Calculated properties

Ti6AlSi in P-6m2 by r²SCAN => net spin moment 0.00 Bohr magnetons per atom
CaZn2O3 in Immm by r²SCAN => net spin moment 0.00 Bohr magnetons per atom
LaAuO2 in R-3m by r²SCAN => net spin moment 0.00 Bohr magnetons per atom
Al2SiS in I-42d by HSE => net spin moment 0.00 Bohr magnetons per atom
In2SnO5 in I41/amd by r²SCAN => net spin moment 0.00 Bohr magnetons per atom
CuZnGaSe3 in Cm by r2SCAN+rVV10 => net spin moment 0.00 Bohr magnetons per atom
LiNb10O18 in P21/c by r²SCAN => net spin moment 0.00 Bohr magnetons per atom
Ca2TiWO6 in P21/c by r2SCAN+U => net spin moment 0.00 Bohr magnetons per atom
Sr3(SH)4S in P-3m1 by r2SCAN+rVV10 => net spin moment 0.00 Bohr magnetons per atom
Ca6In2O in Fm-3m by r²SCAN => net spin moment 0.20 Bohr magnetons per atom
hocartite (Ag2FeSnS4) by r²SCAN => net spin moment 0.00 Bohr magnetons per atom
CuAsSe in Pmn21 by r²SCAN => net spin moment 0.00 Bohr magnetons per atom